First-principles data

K₂TlUCl₈ in P2/m
functional: r²SCAN+U
electron effective mass m_e* at 2° to [101]: 6.6 m_e

Ti₂Mn₄Zn₃C₃ in C2/c
functional: r2SCAN
ρλ along the worst axis: 94.4 ×10⁻¹⁶ Ω m²

CoAu2F8 in C2/m
functional: r²SCAN+U+rVV10
⟨q_Bader⟩(Co): 1.97 e
⟨q_Bader⟩(Au): 1.41 e
⟨q_Bader⟩(F): -0.60 e

LaIrSn₅ in P4/mmm
functional: r2SCAN
lightness in the CIE L*a*b* color space: 83
CIELAB red-green coordinate a*: -3
colour coordinate b*: 0.00
CIE 1976 a,b chroma: 3

Ni₅Pt₃ in Cmmm
functional: r2SCAN
⟨q_Bader⟩(Ni): 0.32 e
⟨q_Bader⟩(Pt): -0.53 e

Rb₂Ag₂SrCl₆ in C2/m
functional: r²SCAN + spin-orbit coupling
valence-band spin-splitting energy: 0.00 meV
coefficient α of the SOC-induced valence-band spin splitting: 0.00 eV Å
SOC-induced conduction-band spin splitting: 0.00 meV
coefficient α of the linear-in-k spin splitting in the conduction band: 0.00 eV Å

Cr₃Si₄ in I4/mmm
functional: r2SCAN
lightness in the CIE L*a*b* color space: 72
CIELAB red-green coordinate a*: 0.00
colour coordinate b*: 0.00
CIE 1976 a,b chroma: 0.00

Sr₂PdCu in P2₁/m
functional: r2SCAN
magnitude of C_Q(Cu): 22.2 MHz
highest ν_NQR(Cu): 12.1 MHz

SrMg2TcN4 in Pmn21
functional: r2SCAN
calculated bandgap energy: 0.3 eV

MnFe₅ in Cmmm
functional: r2SCAN
EFG V_zz (Mn): 0.14 ×10²¹ V/m²
manganese electric field gradient (EFG) asymmetry parameter: 0.38
magnitude of C_Q(Mn): 1.08 MHz
highest ν_NQR(Mn): 0.316 MHz

OsCl₂F₂ in Cmmm
functional: r²SCAN+rVV10 shifted to the HSE06 gap
photon energy at which the direct absorption coefficient reaches 1 μm⁻¹: 2.83 eV
calculated excess of the optical onset over the energy gap: 0.19 eV
photon energy at which the direct absorption coefficient reaches 10 μm⁻¹: 3.11 eV
optical absorption coefficient for vertical transitions at a wavelength of 589 nm: 0.00 per μm
limiting efficiency of a 0.5-micrometre-thick solar cell based on the direct absorption spectrum: 6.0 %

Y₂Ni₁₂As₇ in P6̄
functional: r2SCAN
number of electrons in occupied 4p states per As atom: 3.9
occupied As 4p band center relative to the Fermi level: -5.03 eV

TiMnGa in P6₃/mmc
functional: r2SCAN
K_0: 106 GPa

RaMnOsO₆ in C2
functional: r²SCAN+U
average electron effective mass: 4.30 m_e

CH5N3 in P212121
functional: r²SCAN+rVV10
number of electrons in occupied 2p states per C atom: 2.0
DOS-weighted average of E − E_VBM over occupied C 2p states: -4.14 eV
number of electrons in occupied 1s states per H atom: 0.5
DOS-weighted average of E − E_VBM over occupied H 1s states: -7.73 eV
number of electrons in occupied 2p states per N atom: 4.1
DOS-weighted average of E − E_VBM over occupied N 2p states: -4.69 eV

C₈H₆O₅Zn in C2/c
functional: r²SCAN+rVV10 shifted to the HSE06 gap
photon energy at which the direct absorption coefficient reaches 1 μm⁻¹: 4.06 eV
calculated excess of the optical onset over the energy gap: 0.02 eV
photon energy at which the direct absorption coefficient reaches 10 μm⁻¹: 4.36 eV
optical absorption coefficient for vertical transitions at a wavelength of 589 nm: 0.00 per μm
limiting efficiency of a 0.5-micrometre-thick solar cell based on the direct absorption spectrum: 0.0 %

TiNb₁₄Pt in Cmmm
functional: r2SCAN
⟨q_Bader⟩(Ti): 0.91 e
⟨q_Bader⟩(Nb): 0.08 e
⟨q_Bader⟩(Pt): -1.96 e

La₂YPdPt₂Sn₃ in Amm2
functional: r2SCAN
Sn 5p contribution to N(E_F) in states per eV per Sn atom: 0.21

GaPoCl in Pnnm
functional: r²SCAN+rVV10
EFG V_zz (Ga): -1.39 ×10²¹ V/m²
gallium electric field gradient (EFG) asymmetry parameter: 0.35
magnitude of C_Q(Ga): 5.76 MHz
highest ν_NQR(Ga): 2.94 MHz
EFG V_zz (Po): -29.5 ×10²¹ V/m²
polonium electric field gradient (EFG) asymmetry parameter: 0.11

Y₂Pt₂Sn in Cmmm
functional: r2SCAN
real dielectric function ε_1(633 nm): 5.6
absorptive part ε_2 of the complex permittivity for 633 nm light: 16

SrAg₂Zn₂ in P4/nmm
functional: r2SCAN
ħω_p (intraband, unscreened): 5.61 eV
smallest principal value of unscreened ħω_p: 4.67 eV
lowest plasmon frequency: 8.78 eV
Q_LSP (−ε′/ε″) at 633 nm: 1.5
percentage of solar radiation absorbed by an opaque slab: 21 %
daylight transmittance of a 10 nm film: 34 %

HgBi₂ in I4/mmm
functional: r²SCAN+rVV10
N(E_F) with SOC: 0.45 per eV per atom

Ba4IrPt in C2/c
functional: r²SCAN+rVV10
Bader volume averaged over Ba sites: 41.3 Å³
Bader volume averaged over Ir sites: 43.8 Å³
Bader volume averaged over Pt sites: 43.3 Å³

YAgAu in Cmcm
functional: r2SCAN
ρλ along the worst axis: 20.1 ×10⁻¹⁶ Ω m²